First-principles data

HfC (hafnium carbide) [Fm$\bar{3}$m], substitutional Ti impurity at the Hf site | PBEsol on r²SCAN geometries (remark: not checked against measurements) | solution energy (against bulk Ti and bulk Hf) 0.56 eV
an extra Y atom in phosphosilicate glass with one P to eight Si, charge 0, mean over cells' lowest sites | HSE06 on r²SCAN geometries (remark: not checked against measurements; the glass is a bond-switching model) | solution energy (against a free Y atom) -5.80 eV
additional bismuth atom in the amorphous MoN matrix, relaxed from the largest voids, mean over sites | PBEsol on r²SCAN geometries (remark: not checked against measurements; a learned potential made the glass; the glass settled further at some sites) | solution energy (against bulk Bi) 1.68 eV
HfB$_2$ (hafnium diboride) [P6/mmm], interstitial Cl, most stable site, Cl taken from HCl with release of H2 | RPBE on rescaled r²SCAN geometries (remark: not checked against measurements) | solution energy (without zero-point energy) 13.05 eV | solution energy (with zero-point energy from r2SCAN) 13.11 eV
additional cobalt atom in the amorphous SrTiO$_3$ matrix, charge +1, Fermi level at mid-gap, mean over cells' lowest sites | PBEsol on r²SCAN geometries (remark: not checked against measurements; a learned potential made the glass) | solution energy (against bulk Co) 1.20 eV | solution energy (against a free Co atom) -4.62 eV
NbAl3 [I4/mmm], K on Nb's site, rich limits set by the pure elements or spontaneous vacancies, ignoring other compounds | PBEsol on r²SCAN geometries (remark: not checked against measurements) | solution energy (Nb-rich, K from bulk K) 5.15 eV | solution energy (Al-rich, K from bulk K) 3.46 eV
WSi$_2$ (tungsten disilicide) [I4/mmm], substitutional K impurity at the W site, rich limits set by the pure elements or spontaneous vacancies, ignoring other compounds | optB86b-vdW on r²SCAN geometries (remark: not checked against measurements; may not be converged with the cell's size) | solution energy (W-rich, K from bulk K) 7.31 eV | solution energy (Si-rich, K from bulk K) 6.39 eV
additional magnesium atom in the amorphous Ru$_{46}$W$_{28}$N$_{26}$ matrix, relaxed from the largest voids, mean over sites | RPBE on r²SCAN geometries (remark: not checked against measurements; a learned potential made the glass; the glass settled further at some sites) | solution energy (against bulk Mg) -0.33 eV
RhSi (rhodium silicide) [Pnma], substitutional W impurity at the Rh site | optB86b-vdW on r²SCAN geometries (remark: not checked against measurements) | solution energy (against bulk W and bulk Rh) 2.36 eV
Ni3Si [Pm-3m], Bi on Ni's site | RPBE on r²SCAN geometries (remark: not checked against measurements) | solution energy (against bulk Bi and bulk Ni) 3.89 eV
NiSi (nickel monosilicide) [Pnma], substitutional vanadium impurity at the Ni site | r2SCAN (remark: not checked against measurements) | solution energy (against bulk V and bulk Ni) 1.19 eV
additional cobalt atom in the amorphous AlN matrix, charge +1, Fermi level at mid-gap, mean over cells' lowest sites | r²SCAN+rVV10 on r²SCAN geometries (remark: not checked against measurements; a learned potential made the glass) | solution energy (against bulk Co) 1.46 eV | solution energy (against a free Co atom) -3.43 eV
Ti2AlC [P63/mmc], Sn on Al's site | optB86b-vdW on r²SCAN geometries (remark: not checked against measurements) | solution energy (against bulk Sn and bulk Al) -0.53 eV
IrO2 [P42/mnm], interstitial Be | PBEsol on r²SCAN geometries (remark: not checked against measurements) | solution energy (against bulk Be) -1.54 eV
IrSi (iridium monosilicide) [Pnma], substitutional Pd impurity at the Si site, rich limits set by the pure elements or spontaneous vacancies, ignoring other compounds | PBEsol on r²SCAN geometries (remark: not checked against measurements) | solution energy (Ir-rich, Pd from bulk Pd) 1.55 eV | solution energy (Si-rich, Pd from bulk Pd) 3.01 eV
MoP (molybdenum phosphide) [P$\bar{6}$m2], substitutional Ge impurity at the Mo site, rich limits set by the pure elements or spontaneous vacancies, ignoring other compounds | optB86b-vdW on r²SCAN geometries (remark: not checked against measurements) | solution energy (Mo-rich, Ge from bulk Ge) 3.86 eV | solution energy (P-rich, Ge from bulk Ge) 2.49 eV